* free-standing (011) slab of nonpolar orthorhombic (Pbcn) Hf0.5Zr0.5O2 with 8 cation layers, Miller indices referred to a 4.9 × 5.7 × 5.2 Å cell, alternating Hf and Zr planes, clean surface: r2SCAN+rVV10 (remark: not checked against measurements) mean bond length of O bound to 2 cations (at the face with the higher vacuum level) 1.98 Å, mean Bader charge of O bound to 2 cations (at the face with the higher vacuum level) -1.25 e, mean bond length of O bound to 3 cations (at the face with the higher vacuum level) 2.07 Å, mean Bader charge of O bound to 3 cations (at the face with the higher vacuum level) -1.32 e